* Ni₃PtY₂Si₄ (P4̄m2), Sb atom occupying a Si lattice site (site 1 of 3), 1/16 substitution: PBEsol density of states within about 0.4 eV of the Fermi level 0.468 states/eV per atom
* Cu₂LaAs₂ (Fmmm): PBEsol density of states within about 0.4 eV of the Fermi level 0.365 states/eV per atom